{"formula": "InAlO3", "sg": "P63/mmc", "case": "at 9 GPa", "xc": "PBE+D2", "theoretical bandgap [eV]": 2.48}